Calculated properties

tetragonal LaVO4 in I41/amd, (310) surface by DFT-r2SCAN → surface energy 0.66 J/m2
InRu2Pa(110) surface in Fm-3m, cubic by r²SCAN+rVV10 → surface energy 1.33 J/m2
WTl2O6(111) surface in Aea2, orthorhombic by DFT-r2SCAN → surface energy 0.50 J/m2
Sr11P6O2(201) surface in P-4m2, tetragonal by DFT-r2SCAN (remark: may be polar) → surface energy 0.75 J/m2
CaGa4 in I4/mmm, (110) surface by DFT-r2SCAN → surface energy 0.67 J/m2
chalcopyrite copper aluminum disulfide(101) surface by r²SCAN+rVV10 → surface energy 0.78 J/m2
Al2MgCaSi2N6(210) surface in Pc, monoclinic by DFT-r2SCAN → surface energy 2.17 J/m2
Li3Ta8Os3Ir5Sn5Ge3 in Pmm2, (100) surface by DFT-r2SCAN (remark: may be polar) → surface energy 2.26 J/m2
Al9Ir2La(10-11) surface in P6/mmm, hexagonal by DFT-r2SCAN → surface energy 1.17 J/m2
TbNiSiH2 in P63/mmc, (10-12) surface, another cut, no spin by DFT-r2SCAN → surface energy 1.51 J/m2
WScBaKO6(001) surface in P42/mmc, tetragonal by DFT-r2SCAN → surface energy 1.11 J/m2
pyrochlore calcium pyroantimonate(110) surface by DFT-r2SCAN (remark: may be polar) → surface energy 1.71 J/m2
CuMg2ScSe4 in Cm, (111) surface by DFT-r2SCAN → surface energy 0.40 J/m2
NiAs-type MgTe in P63/mmc, (20-23) surface by DFT-r2SCAN → surface energy 0.43 J/m2
calcium triflate (CaC2S2O6F6) in R-3, rhombohedral, (2-1-16) slab by r²SCAN+rVV10 → surface energy 0.20 J/m2
Ti6BN3(10-3) surface in P21/m, monoclinic by DFT-r2SCAN → surface energy 2.33 J/m2